Computed values

- Ru(101̄5) slab carrying adsorbed Ru(cyclo[C(CH₂CH₂)CHCHCHCHCH]): rev-vdW-DF2 net Bader charge of the adsorbate -0.39 e, adsorption-induced work function change at a coverage of one adsorbate per 1.35 nm² -0.70 eV, largest harmonic frequency of the adsorbed species 3076 cm-1
- Mo(CO)₅/Mo(111): rev-vdW-DF2 (remark: some starts fell apart, so it may be short-lived) net Bader charge of the adsorbate -3.42 e, adsorption-induced work function change at a coverage of one adsorbate per 1.55 nm² 0.58 eV, largest harmonic frequency of the adsorbed species 1941 cm-1
- HCHO on am-SiO₂ with a surface OH concentration of 4.1×10¹⁴ cm⁻², non-dissociative adsorption, θ = 0.69 nm⁻²: r2SCAN+rVV10 (remark: one small patch, and a learned potential made the glass; the surface is metastable, as it has a lower form; at best metastable, as a reacted form is lower in r2SCAN+rVV10) net Bader charge of the adsorbate 0.04 e, vacuum level shift ΔE_vac due to adsorption 0.27 eV
- TaCl₅ adsorbed on H-terminated Si(110), with one H on each top Si atom, non-dissociative adsorption, θ = 0.80 nm⁻²: r2SCAN+rVV10 net Bader charge of the adsorbate -0.07 e, vacuum level shift ΔE_vac due to adsorption 0.09 eV
- CH3O adsorbed on Rh(111) precovered with 3.0 CH2CHCH2 per nm², 1.01 nm² cell: rev-vdW-DF2 net Bader charge of the adsorbate -0.46 e, work function change upon adsorption, ΔΦ -0.18 eV, largest harmonic frequency of the adsorbed species 2981 cm-1
- CH3NHCH2 adsorbed on Ir(111): rev-vdW-DF2 net Bader charge of the adsorbate 0.06 e, adsorption-induced work function change at a coverage of one adsorbate per 1.03 nm² -1.12 eV, largest harmonic frequency of the adsorbed species 3322 cm-1
- Zr(NMe2)4 adsorbed on hydroxylated monoclinic HfO2(-111), with 2.3 terminal OH, 2.3 bridging OH and 2.3 H2O per nm², non-dissociative adsorption, θ = 0.76 nm⁻²: r2SCAN+rVV10 (remark: at best metastable, as a reacted form is lower in r2SCAN+rVV10) net Bader charge of the adsorbate 0.16 e, vacuum level shift ΔE_vac due to adsorption -0.26 eV
- Rh(CH2CHCH2)2 adsorbed on Si-terminated MnP-type RhSi(011) (axes b < a < c): rev-vdW-DF2 net Bader charge of the adsorbate -1.18 e, adsorption-induced work function change at a coverage of one adsorbate per 1.58 nm² -0.46 eV, largest harmonic frequency of the adsorbed species 3121 cm-1